[LDA] Nb2CuCS2 (P3m1, no. 156), -1.5% biaxial strain in the (11-20) plane, other dimensions held: computed energy band gap = 0.00 eV
[HSE06] cadmium hafnium tin oxide (Cd2HfSnO6) (R3, no. 146), +3% biaxial strain in the (0001) plane, other dimensions held: computed energy band gap = 3.17 eV
[HSE06] LiScPtSi (F-43m), -2% biaxial strain in the (001) plane: computed energy band gap = 1.56 eV
[HSE12] Ta3NbW2 (P4/mmm): computed energy band gap = 0.00 eV
[GW (G0W0 from HSE06)] Mg3ZnS2Se2 (R3m, no. 160): computed energy band gap = 4.12 eV
[evGW@r²SCAN] AgBiSF2 (Cmcm): computed energy band gap = 4.18 eV
[HSE06] Li-Y-Au-Al compound LiYAuAl (F-43m, no. 216): computed energy band gap = 0.46 eV
[N12] rubidium lithium scandium fluoride (Rb2LiScF6) (Fm-3m, no. 225), on the lattice of Rb2LiGaF6: computed energy band gap = 6.90 eV
[revPBE0] K2H2SSe (Pm, no. 6): computed energy band gap = 4.97 eV
[HSE06] TiRhAs (F-43m): computed energy band gap = 1.64 eV
[HSE06] scandium indium nitride (Sc2InN3) (Immm, no. 71), +3% uniaxial strain along [100]: computed energy band gap = 2.25 eV
[r²SCAN+D4] Ag3PO4 (P-3m1, no. 164), +1% uniaxial strain along [11-20]: computed energy band gap = 0.41 eV
[mTASK] Ba4SbCl5 (Immm, no. 71): computed energy band gap = 2.88 eV
[GW (G0W0 from HSE06)] In3GaTe2SeS (Cm): computed energy band gap = 1.54 eV
[LDA] sodium cerium sulfide (NaCeS2) (R-3m, no. 166): computed energy band gap = 0.00 eV
[HSE06] CsLaTeSe (R3m, no. 160): computed energy band gap = 2.46 eV
[MVS] paraguanajuatite (Bi2Se3), -1.5% uniaxial strain along [0001]: computed energy band gap = 0.93 eV [experimental value: unstrained Bi2Se3 (tetradymite, R-3m): band gap 0.27 eV (298 K)]
[r²SCAN+rVV10] H6O2ICl (R3m, no. 160) (remark: doubtful: it relaxed to a cell whose proportions differ from the given one's by over 8%): computed energy band gap = 5.14 eV
[HSEsol] potassium calcium magnesium phosphide (K2CaMgP2) (P-4m2, no. 115): computed energy band gap = 2.21 eV
[HISS] Cd4STe3 (Pmn21, no. 31): computed energy band gap = 1.99 eV
[PBEsol] cesium silver rhodium chloride (Cs2AgRhCl6) (P-3m1, no. 164), +1% biaxial strain in the (10-10) plane: computed energy band gap = 1.39 eV
[GW (G0W0 from r²SCAN)] cadmium mercury zinc sulfide (Cd2Hg2ZnS5) (R3m, no. 160): computed energy band gap = 1.03 eV
[r²SCAN] wurtzite BP, -2% biaxial strain in the (0001) plane: computed energy band gap = 0.91 eV [experimental value: unstrained BP (F-43m): band gap 2.1 eV (indirect)]
[PBEsol] Na3SbS4 (P-43m, no. 215): computed energy band gap = 1.54 eV
[rev-vdW-DF2] LaRh2Si2N (I4/mmm, no. 139): computed energy band gap = 0.00 eV
[GW (G0W0 from r²SCAN)] R-Nb2O5 (C2/m), +1% uniaxial strain along [010]: computed energy band gap = 3.75 eV [experimental value: unstrained Nb2O5 (orthorhombic, Pbam): band gap 3.5 eV]
[HSE06] Li-Ta-Ir-Al compound LiTaIrAl (F-43m, no. 216): computed energy band gap = 1.09 eV
[PBEsol+DMFT] LaCuO3 (R-3c), -1.5% biaxial strain in the (10-10) plane: computed energy band gap = 0.00 eV
[DD-r²SCANH+SOC] Fr5HBr4 (I4/m): computed energy band gap = 5.13 eV
[HSE06+D3(BJ)] SiSTe (R-3m, no. 166), -1.5% biaxial strain in the (0001) plane: computed energy band gap = 0.00 eV
[HSE06] Ta-Nb-W compound TaNbW10 (P-1, no. 2): computed energy band gap = 0.00 eV
[HSE06] Cd2Hg2SSe2Te (C2, no. 5): computed energy band gap = 0.71 eV